DFT results

At the PBEsol ΔSCF on r2SCAN+rVV10 geometries level, a C atom (in C7H11HfN; bonded to 3 H and N; one of 2 alike) of the adsorbed product of the step O-H* + O-Hf(C5H5)(NMe2)2* → (O)2Hf(C5H5)(NMe2)* + HNMe2 (earlier: HfCp(NMe2)3 binds at O-H and loses NMe2 as HNMe2) on am-HfO2 with a surface OH concentration of 6.7 per nm² (areal coverage of 0.84 per square nanometer) (remark: not checked against measurements; one small patch, and a learned potential made the glass; the product may have lower forms) shows a C 1s CLS (reference: C bonded to 3 H and 1 N in CpHf(NMe2)3 gas) of -1.02 eV.

At the r2SCAN ΔSCF on r2SCAN+rVV10 geometries level, a C atom (in CH3O; bonded to 3 H and O) of the adsorbed product of the step OH* + MeOH → OMe* + H2O on hydroxylated (010) face of beta-Ga2O3 bearing 5.8 terminal and 5.8 bridging OH groups per square nanometer (areal coverage of 0.73 per square nanometer) (remark: not checked against measurements; the product may have lower forms) shows a C 1s core-level shift (CLS) with respect to carbon bonded to 3 H and one O in the free methanol molecule of -1.59 eV, an initial-state part of the C 1s shift (relative to C bonded to 3 H and O in gaseous MeOH) of -0.07 eV and a final-state (screening) part of the C 1s shift (relative to C bonded to 3 H and O in gaseous MeOH) of -1.52 eV.

According to HSE06 ΔSCF on r2SCAN+rVV10 geometries, a C atom (in C5H3F6O2; bonded to H, O and 2 C) of reacted hexafluoroacetylacetone (enol) (turned into C5H3F6O2 (with H from the slab, on Si)) on hydrogen-passivated Si(110) surface with one H per outermost Si atom (areal coverage of 0.80 per square nanometer) (remark: not checked against measurements; other products may be lower) has a C 1s ΔBE (ref. C in gas-phase hfacH, bonded to O and 2 C, bonds to non-H atoms 1.23, 1.43 and 1.54 Å) of -2.59 eV.

According to PBEsol ΔSCF on r2SCAN+rVV10 geometries, a C atom (bonded to H, 2 C and Mo; C-C 1.39 to 1.42 Å, C-Mo 2.40 Å; one of 5 alike) of intact adsorbed Mo(C6H6)2 on bare Ru(0001) surface (areal coverage of 0.99 per square nanometer) (remark: not checked against measurements; partly dissociated, with a bond stretched by over 18%; at best metastable, as a reacted form is lower; a charge-transfer final state, so the main line may lie higher) has a core-level C 1s binding-energy shift (relative to C bonded to H, 2 C and Mo in gaseous Mo(C6H6)2, after adding the adsorbate-free surface's work function) of -0.01 eV.